tetragonal AgCuIn4 (P4/mmm); PET-OMat-S (machine-learned potential); volume: 23.4 A^3/atom
trigonal MgCd2Se3 (P3m1); evGW0@r2SCAN; calculated energy band gap: 2.13 eV